DFT results

Crystal & Space group & Case & Theory & Remark & Result \\
\hline
an N dangling bond (backed by two Si) near the interface of nitrided SiO2 on Si(110) & - & 0.2 Å into the Si from interface 2 & HSE06 & one site in one model & net spin moment, q = -1 0.00 Bohr magnetons; shortest bond length of the N atom, to Si, charge state -1 1.623 Å; net atomic charge on the N atom from IAO population analysis, charge state -1 -1.18 e \\
a regular Al-O bond near the interface of amorphous ZrO2 on amorphous Al2O3 & - & 1.0 Å into the amorphous Al2O3 from interface 1, total charge 0, reaction: Al-O + H2 → Al-H + H-O & RPBE & one path at one site in one model; not checked against measurements & energy change from the isolated neutral site and gaseous H$_{2}$ to the initial state 2.04 eV; apparent reaction barrier measured from the isolated neutral site and gaseous H$_{2}$ 2.52 eV; E$_{FS}$ − E(site⁰) − E(H$_{2}$, gas) 2.21 eV \\
clean rutile-SnO$_{2}$(110) slab & - & surface O atom (bonded to 2 Sn, and to Mo of the adsorbate; 0.1 Å below the adsorbate-free surface's top heavy atom) beside the adsorbed product of the step MoO2Cl2 → MoO2Cl* + Cl*, surface concentration Γ = 0.78 nm⁻² & r2SCAN+rVV10 & the product may have lower forms & smallest bond length d(O–Sn) 2.13 Å; longest O–Sn bond length 2.23 Å; distance from surface O to the bonded Mo atom of the adsorbate 1.93 Å \\
pristine Si(001)(2×1) & - & band of the Ge-P stretch of PH2 bonded to Ge (one mode per cell) at the reacting site after the step PH3(g) → PH2* + H* (at the two atoms of one dimer (bare Ge and bare Ge)), 2.4 nm² surface cell & rev-vdW-DF2 & not checked against measurements; the product may have lower forms & IR intensity per cell from the dynamic dipole normal to the surface 0.8 km/mol \\
vacancy-compensated Mg-doped Pca2₁ Hf$_{0.5}$Zr$_{0.5}$O$_{2}$, Mg on 3.12% of cation sites and vacancies on 1.56% of O sites & - & (001) film with ε$_{xx}$ = ε$_{yy}$ = -3% in the film plane, one Zr$_{16}$Hf$_{15}$MgO$_{63}$ SQS supercell, all polar units switched together via the tetragonal phase & HSE06 on r2SCAN+rVV10 geometries & not checked against measurements & barrier height for polarization switching 48.4 meV per formula unit \\
Hf2Si & I4/mcm & 0.2 at.% excess Si & PBEsol + transition-state theory with r2SCAN vibrations & the same calculation in r2SCAN missed its lab check on diffusion in compounds; a lower path may exist & local Arrhenius slope −k$_{B}$ ∂ln D/∂(1/T) at 300 °C for net-transport, non-tracer D of Hf along c 4.29 eV; log10 of the mass-transport (non-tracer) diffusion coefficient of Hf along the c axis in cm²/s at 100 °C -62.1; log10 of the mass-transport (non-tracer) diffusion coefficient of Hf along the c axis in cm²/s at 300 °C -41.9; log10 of the mass-transport (non-tracer) diffusion coefficient of Hf along the c axis in cm²/s at 400 °C -36.3 \\
clean Ru(0001) surface & - & surface Ru atom (bonded to 9 Ru, and to Si of the adsorbate; 0.1 Å above the adsorbate-free surface's top heavy atom; one of 2 alike) beside the adsorbed product of the step SiMe3* → SiMe2* + Me* (earlier: SiMe3(NMe2) dissociates at its bond to NMe2), surface concentration Γ = 0.99 nm⁻² & r2SCAN+rVV10 & the product may have lower forms & minimum Ru–Ru bond length 2.61 Å; maximum bond distance r$_{max}$(Ru–Ru) 2.80 Å; distance from surface Ru to the bonded Si atom of the adsorbate 2.41 Å \\
one H2 molecule on free-standing monolayer h-BN with a four-atom hole (one N and its three neighbours) whose 6 rim atoms each carry one H & - & in its physisorption well & HSE06-D3(BJ) on r2SCAN+rVV10 geometries & - & calculated band gap at Γ for a periodic sheet of 74 atoms 5.60 eV \\
AlN(10$\bar{1}$0) (clean surface) & - & C atom (bonded to H and 2 C; one of 3 alike) of intact adsorbed RuCp2, surface concentration Γ = 1.08 nm⁻² & PBEsol ΔSCF on r2SCAN+rVV10 geometries & not checked against measurements; partly dissociated, with a bond stretched by over 18% & core-level C 1s binding-energy shift (relative to C bonded to H, 2 C and Ru in gaseous RuCp2) -0.53 eV \\
COH(ads) → OH(ads) + C(ads) on Mo(111) & - & - & RPBE//rev-vdW-DF2 & - & activation energy (E$_{a}$) relative to the adsorbed reactant state 0.28 eV \\
gaseous IrI(CO)3 & - & name: tricarbonyliodoiridium & r2SCAN-D4//ωB97X-D3(BJ) & not checked against measurements; probably a little low, as the bonds to iodine come out too short & vertical first electron affinity 1.58 eV; vertical detachment energy (VDE) of the anion 2.39 eV \\
amorphous multicomponent oxide with In, Ga and Zn cations in a mole ratio of 1:3:6 & - & Zn atom (bonded to 4 O at 1.91 to 2.01 Å), quenched, defect-free, sample ID 4 & r²SCAN & such values missed their lab check; a learned potential made the glass & ⁶⁷Zn quadrupolar coupling constant C_Q -18.7 MHz; electric-field-gradient (EFG) asymmetry η 0.38 \\
near-interface N dangling bond back-bonded to two Si and one Ga for Si$_{3}$N$_{4}$ on polar Al$_{0.25}$Ga$_{0.75}$N faces & - & 1.1 Å into the amorphous Si3N4 from interface 1, the metal face, (0001), of Al0.25Ga0.75N against Si3N4 & r²SCAN & one site in one model; one charge is only metastable; the glass itself may hold the carrier; the same calculation in HSE06 missed its lab check & +1/0 trap level above the Al$_{0.25}$Ga$_{0.75}$N valence band edge 0.72 eV \\
orthorhombic AlCu$_{3}$ & Pmmn & Al vacancy ($\mathrm{V_{Al}}$), cell chosen so that a < b & RPBE & not checked against measurements; its lowest form is Cu vacancy plus Cu on Al's site & association energy (energy cost of separating the pair) for Cu vacancy and Cu on Al's site 0.01 eV \\
(0001) surface of β-Si$_{3}$N$_{4}$ terminated by NH$_{2}$ (6.0 nm⁻²) and NH (6.0 nm⁻²) & - & etch step (*N)2(*NH)SiCl + H2O(g) → (*N)2SiCl(OH)···*NH2 (H2O adding across the Si-N back bond (to *NH)), cell area 1.50 nm² & r2SCAN+rVV10 & this method missed its lab check on barriers; other bonds change too; the product isn't quite the equation's & E$_{a}$ (reverse) 2.46 eV \\
isolated system of one neutral bromine atom and one neutral rhodium atom & - & lowest electronic state found, head-on collision, vs. center-of-mass energy & scalar-relativistic ωB97M-V & not checked against measurements & turning-point distance for a collision energy of 1000 eV 0.643 Å; turning-point distance for a collision energy of 3000 eV 0.4625 Å \\
bare amorphous InGaZnO4 & - & surface O atom (bonded to Ga, Zn and In, and to Sn of the adsorbate; 1.7 Å below the adsorbate-free surface's top heavy atom) beside intact adsorbed Sn(NMe2)4, coverage 0.86 per nm² & r2SCAN ΔSCF on r2SCAN+rVV10 geometries & its lab check passed, but had no case like this; one small patch, and a learned potential made the glass & O 1s XPS peak position on a binding-energy scale zeroed at the adsorbate-free surface's vacuum level and calibrated with one measured line 536.10 eV; O 1s binding energy shift relative to the substrate peak 0.06 eV; initial-state part of BE(O 1s) − BE(substrate O 1s) 0.30 eV; final-state contribution to the O 1s core-level shift relative to the substrate peak -0.24 eV \\
gaseous GeHFCl2 & - & name: dichlorofluorogermane & ωB97M-V//ωB97X-D3(BJ) & - & proportion of Cl 3p character in the vertically ionised molecular orbital 99 %; RMS radius of the orbital vacated by vertical ionization 2.0 Å \\
interstitial H near the interface of pseudomorphic Al0.25Ga0.75N on GaN(0001) & - & 5.3 Å into the GaN from interface 1, the Ga face, (0001), of GaN against Al0.25Ga0.75N, bonded to 1 N at charge +1, bonded to 3 Ga at charge -1 & HSE06 & one site in one model; one charge is only metastable; this method missed its lab check; includes rebonding & position of the vertical 0 → +1 level above the top of the valence band of GaN 0.04 eV; E$_{relax}$ after vertical transition (0 → +1) 3.68 eV; mass-weighted structural difference between the equilibrium geometries in charge states +1 and 0 7.4 amu^½ Å \\
cubic scandium trialuminide & Pm$\bar{3}$m & substitutional Ru on the Al site at a superlattice intrinsic stacking fault on the (111) plane, R = 1/3[$\bar{1}$$\bar{1}$2] & RPBE on r2SCAN geometries & not checked against measurements; the reference site may not be converged & segregation energy at the site closest to the fault plane (negative = bound) -0.281 eV \\
Si-F hydrolysis of Si(SiH$_{3}$)$_{3}$-F by H2O (halogen-etched Si cluster model, aqueous) & - & 3 additional explicit water molecules, pure water, associative mechanism & r2SCAN-D4/SMD//B3LYP-D4 & this method missed its lab check; in ωB97M-V/SMD it lies below a neighboring minimum, so is no barrier from that side & G(TS1) − ΣG(isolated reactants) at 25 °C (Si–O bond formation and 2 H transfers) 62.0 kJ mol⁻¹ \\
4H-carborundum & - & H interstitial neighboring interstitial C ($\mathrm{H_{i}}$–$\mathrm{C_{i}}$), 4H phase, q = +1, C lattice site with 4 C–Si distances of 1.88–1.90 Å & r²SCAN & such values missed their lab check & mean C 1s BE shift vs. defect-free bulk in the initial-state approximation (2 atoms 3.3 Å from the defect centre, higher-valued of 2 groups at this distance) 0.63 eV; C 1s E$_{B}$(defective) − E$_{B}$(pristine) in the initial-state picture for an atom 4.1 Å from the defect centre 0.58 eV \\
gaseous GaMe2(OEt) & - & name: ethoxodimethylgallium & ωB97M-V without VV10//ωB97X-D3(BJ) & - & permanent electric dipole moment 1.56 D \\
V_In defect in the interface region of a-HfO$_{2}$ on a-In$_{3}$GaZn$_{2}$O$_{8}$ & - & at a depth of 3.2 Å in amorphous In$_{3}$GaZn$_{2}$O$_{8}$ from interface 1 & HSE06 & one site in one model; the glass itself may hold the carrier; this method missed its lab check & (-1/-3) charge transition level above the VBM of amorphous In$_{3}$GaZn$_{2}$O$_{8}$ 1.74 eV \\